- B2 PdCu [Pm-3m]: optB86b-vdW density of states within about 0.2 eV of the Fermi energy 0.669 states/eV per atom, mean Fermi speed 3.775 10⁵ m/s, shear modulus (VRH average) 49.87 GPa, polycrystalline Young's modulus (Hill) 136.3 GPa, C11 193.5 GPa, C12 157.7 GPa
- tetragonal Ca2ZnP2 [I4/mmm]: r2SCAN (remark: doubtful) ΔE_f -1.0 eV per atom
- trigonal BaCa2Sb2 [P-3m1]: PBEsol atomic volume 38 Å³ per atom
- orthorhombic In3PAsSb [Imm2]: PBEsol shear modulus (VRH average) 24.89 GPa, polycrystalline Young's modulus (Hill) 64.66 GPa, polycrystalline Poisson's ratio ν (Hill average) 0.299, calculated Vickers hardness (empirical relation) 3.758 GPa, longitudinal acoustic velocity (polycrystalline average) 4.005 km/s, transverse acoustic velocity v_T in polycrystalline form 2.144 km/s
- ZnSiO3 ilmenite: PBE calculated energy band gap 3.9 eV
- YScCu2 [Fm-3m]: PET-OMAD-S (machine-learned potential) ΔE_f -0.2 eV per atom
- zinc-blende GaSb [F-43m], +1.5% biaxial strain in the (110) plane: PBE+D3 ΔE vs. the undeformed cell 3.918 meV atom⁻¹, mean in-plane stress σ_∥ (positive = tensile) 1.512 GPa
- cubic La3LuS4 [Pm-3m]: PBE ΔE_f -2.0 eV per atom